Calculated properties

polar orthorhombic (Pca21) HfO2 with Ce on 12.5% of the cation sites, with the dopants filling adjacent cation planes in turn, normal to the polar phase's c axis, stress-free, Hf28Ce4O64 cell, single domain, axis 1 the long one and 3 along the polarization as counted from fluorite by DFT-LDA (remark: not checked against measurements) → e33 piezoelectric coefficient -1.59 C/m2, e31 piezoelectric coefficient -1.05 C/m2, e32 piezoelectric coefficient -1.45 C/m2, e15 piezoelectric coefficient -0.03 C/m2, e24 piezoelectric coefficient 0.68 C/m2
Ti-alloyed polar Pca2₁ HfO2 with Ti on 6.25% of cation sites, (001) film at 0% biaxial strain, one quasi-random Hf30Ti2O64 cell, single domain, axis 1 the long one and 3 along the polarization as counted from fluorite by DFT (r2SCAN) (remark: not checked against measurements) → e33 piezoelectric coefficient -1.64 C/m2, e31 piezoelectric coefficient -2.83 C/m2, e32 piezoelectric coefficient -1.95 C/m2, e15 piezoelectric coefficient -0.52 C/m2, e24 piezoelectric coefficient 0.57 C/m2
Pca2₁ Hf0.5Zr0.5O2 with 3.12% Ca on cation sites, compensated by vacancies on 1.56% of O sites, (001) film at +1% biaxial strain, one quasi-random Zr16Hf15CaO63 cell, single domain, axis 1 the long one and 3 along the polarization as counted from fluorite by DFT-LDA (remark: not checked against measurements) → e33 piezoelectric coefficient -1.73 C/m2, e31 piezoelectric coefficient -1.33 C/m2, e32 piezoelectric coefficient -1.53 C/m2, e15 piezoelectric coefficient -0.23 C/m2, e24 piezoelectric coefficient 0.64 C/m2
wurtzite AlN containing 33.3 at.% scandium relative to total cations, (0001) film at 0% biaxial strain, one quasi-random Al32Sc16N48 cell, single domain by DFT (PBEsol) (remark: not checked against measurements) → e33 piezoelectric coefficient 2.69 C/m2, e31 piezoelectric coefficient -0.78 C/m2, e15 piezoelectric coefficient -0.25 C/m2, substrate-clamped piezoelectric coefficient (e31,f) -2.71 C/m2
polar orthorhombic (Pca21) ZrO2 with La on 12.5% of the cation sites, Si on 6.25% of the cation sites and compensating vacancies on 3.12% of the O sites, stress-free, one quasi-random Zr26La4Si2O62 cell, single domain, axis 1 the long one and 3 along the polarization as counted from fluorite by r²SCAN+rVV10 (remark: not checked against measurements; the polar phase is strongly distorted; functionals disagree widely) → e33 piezoelectric coefficient -1.12 C/m2
polar orthorhombic (Pca21) ZrO2 with La on 6.25% of the cation sites and compensating vacancies on 1.56% of the O sites, (001) film at 0% biaxial strain, one quasi-random Zr30La2O63 cell, single domain, axis 1 the long one and 3 along the polarization as counted from fluorite by DFT (PBEsol) (remark: not checked against measurements) → e33 piezoelectric coefficient -1.57 C/m2, e31 piezoelectric coefficient -1.49 C/m2, e32 piezoelectric coefficient -1.77 C/m2, e15 piezoelectric coefficient -0.28 C/m2, e24 piezoelectric coefficient 0.72 C/m2
wurtzite AlN co-doped with Ca (4.17% of cation sites) and Sn (4.17% of cation sites), stress-free, one quasi-random Al44Ca2Sn2N48 cell, single domain by DFT (PBEsol) (remark: not checked against measurements) → e33 piezoelectric coefficient 1.61 C/m2, e31 piezoelectric coefficient -0.64 C/m2, e15 piezoelectric coefficient -0.37 C/m2, substrate-clamped piezoelectric coefficient (e31,f) -1.18 C/m2
AlN (wurtzite), Hf content 6.25% of cation sites, compensating cation vacancies 2.08% of cation sites, (0001) film at 0% biaxial strain, one quasi-random Al44Hf3N48 cell, single domain by r²SCAN+rVV10 (remark: not checked against measurements) → e33 piezoelectric coefficient 1.71 C/m2, e31 piezoelectric coefficient -0.57 C/m2, e15 piezoelectric coefficient -0.32 C/m2, substrate-clamped piezoelectric coefficient (e31,f) -1.15 C/m2
wurtzite AlN containing 33.3 at.% indium relative to total cations, (0001) film at +3% biaxial strain, one quasi-random Al32In16N48 cell, single domain by DFT (r2SCAN) (remark: not checked against measurements) → e33 piezoelectric coefficient 1.81 C/m2, e31 piezoelectric coefficient -0.39 C/m2, e15 piezoelectric coefficient -0.19 C/m2, substrate-clamped piezoelectric coefficient (e31,f) -1.05 C/m2
hexagonal wurtzite Al0.67Sc0.33N with a cation-site Si fraction of 4.17% and an anion-site C fraction of 4.17%, stress-free, one quasi-random Al30Sc16Si2C2N46 cell, single domain by DFT-LDA (remark: not checked against measurements) → e33 piezoelectric coefficient 2.81 C/m2, e31 piezoelectric coefficient -0.82 C/m2, e15 piezoelectric coefficient -0.26 C/m2, substrate-clamped piezoelectric coefficient (e31,f) -2.76 C/m2
wurtzite GaN co-doped with Ca (8.33% of cation sites) and Zr (8.33% of cation sites), stress-free, one quasi-random Ga40Ca4Zr4N48 cell, single domain by DFT-LDA (remark: not checked against measurements) → e33 piezoelectric coefficient 1.20 C/m2, e31 piezoelectric coefficient -0.51 C/m2, e15 piezoelectric coefficient -0.35 C/m2, substrate-clamped piezoelectric coefficient (e31,f) -0.97 C/m2
noncentrosymmetric orthorhombic Pca2₁ polymorph of HfO2, (111) film at +1% biaxial strain, single domain, axis 1 the long one and 3 along the polarization as counted from fluorite by DFT-LDA (remark: not checked against measurements) → e33 piezoelectric coefficient -1.37 C/m2, e31 piezoelectric coefficient -1.49 C/m2, e32 piezoelectric coefficient -1.38 C/m2, e15 piezoelectric coefficient -0.22 C/m2, e24 piezoelectric coefficient 0.71 C/m2
wurtzite Al0.67Sc0.33N containing 12.5 at.% yttrium relative to total cations, stress-free, one quasi-random Al26Sc16Y6N48 cell, single domain by DFT (r2SCAN) (remark: not checked against measurements) → e33 piezoelectric coefficient 2.70 C/m2, e31 piezoelectric coefficient -0.76 C/m2, e15 piezoelectric coefficient -0.23 C/m2, substrate-clamped piezoelectric coefficient (e31,f) -2.63 C/m2
wurtzite Al0.67Sc0.33N containing 8.33 at.% boron relative to total cations, (0001) film at +3% biaxial strain, one quasi-random Al28Sc16B4N48 cell, single domain by DFT (PBEsol) (remark: not checked against measurements; functionals disagree widely) → e33 piezoelectric coefficient 3.97 C/m2
w-AlN:La with La at 16.7% of cation sites, located in every other (0001) cation plane, stress-free, Al40La8N48 cell, single domain by DFT (r2SCAN) (remark: not checked against measurements) → e33 piezoelectric coefficient 1.06 C/m2, e31 piezoelectric coefficient -0.46 C/m2, e15 piezoelectric coefficient -0.55 C/m2, substrate-clamped piezoelectric coefficient (e31,f) -0.79 C/m2
wurtzite GaN containing 20.8 at.% boron relative to total cations, stress-free, one quasi-random Ga38B10N48 cell, single domain by hybrid DFT (HSE06) (remark: not checked against measurements; functionals disagree widely) → e33 piezoelectric coefficient 0.21 C/m2